Computed values

* Sr2Re3O12Cl in No. 2: DFT (r2SCAN) (remark: without LO-TO splitting) highest Γ-point phonon frequency 1025 cm-1
* BaLa2O4 in No. 227: hybrid DFT (HSE06) theoretical Eg^dir 4.84 eV
* YZn5 in No. 191: r²SCAN+rVV10 max. eigenvalue of the ωp tensor 5.72 eV, range of the plasma energy ħω_p over all directions (highest minus lowest) 0.70 eV
* ThNI in P4/nmm: r²SCAN+rVV10 electron effective mass for density of states calculations 1.06 m_0, lightest principal electron mass 0.56 m_0, electron effective mass in the heaviest direction 6.13 m_0, energy of the next band above the CBM at the same k-point, relative to the CBM 0.64 eV, DOS effective mass md* for holes 5.03 m_0, minimum eigenvalue of the hole effective-mass tensor 0.89 m_0
* A15 Ti3Sb: DFT-LDA total magnetic moment per atom 0.0 μ_B/atom
* Li3Pd2ZnGe2 in No. 115: DFT (r2SCAN) solar absorptance of a flat surface 29 %, LSPR quality factor −ε′/ε″ (λ = 633 nm) 1.63, spectral reflectance at 633 nm 70 %, luminous transmittance in daylight (10 nm film) 59 %, variation of reflectance R with polarisation at 633 nm 2 points, median-to-maximum ratio of the plasma frequencies along the three principal axes 1
* Sr2Pd2Pt2P3 in No. 119: PBEsol, fully quasi-harmonic fully quasi-harmonic average linear thermal expansivity at 300 K using the PBEsol functional 10.2 ppm/°C
* Cs4C29 in No. 10: DFT (PBEsol) total magnetic moment per atom 0.0 μ_B/atom
* LiSb in No. 123: DFT (r2SCAN) intrinsic resistivity at 300 K 15 μΩ-cm
* SrRh2O4 in No. 59: DFT (r2SCAN) total magnetic moment per atom 0.0 μ_B/atom
* ScAu2 in No. 139: anisotropic Eliashberg theory in r²SCAN Tc within anisotropic Migdal-Eliashberg theory at the r2SCAN level 0.0 K
* CoSeCl in Pmmn: r²SCAN+rVV10 formation energy per atom -0.6 eV atom⁻¹
* Cd2SnSe4 in No. 82: r²SCAN+rVV10 mass density 5.55 g cm⁻³, decomposition energy (negative if stable) 13 meV/atom, cohesive energy per atom 3.01 eV atom⁻¹
* ZrGe in Cmcm, temperature: 300: PET-OMAD, anharmonic (SCPH), on a structure that the potential relaxed and DFT didn't MLIP-based SCPH lowest static phonon frequency of the superlattice at 300 K 62 cm-1, static frequency of the softest cell-doubling mode at 300 K (SCPH, machine-learned potential) 67 cm-1, SCPH anharmonicity parameter σ at T = 300 K with quantum nuclear motion, using a machine-learning interatomic potential 0.16, vibrational free energy at 300 K from SCPH with a machine-learned potential -15.9 meV/atom, temperature above which the structure is dynamically stable by SCPH with a machine-learning interatomic potential 0.0 K
* Sm2Ge2O7 in No. 14: DFT (r2SCAN) average volume per atom 13 Å^3/atom
* Ti2IrCuSn2 in No. 122: DFT (r2SCAN) formation energy per atom -0.5 eV atom⁻¹